The Ga(As)-Vac(As) associate in gallium arsenide (charge 0, spin 1/2, about C1 symmetry, nucleus: As with 4 Ga at 2.45 to 2.50 Å, 4.12 Å from the atom with the most spin) was studied in DD-PBE0 on HSE06 geometries (remark: the isotropic part lacks core polarization), where its ⁷⁵As isotropic hyperfine coupling constant a_iso equals 54.4 MHz and its ⁷⁵As anisotropic HFCC (A∥ − A_iso)/2 equals 22.1 MHz.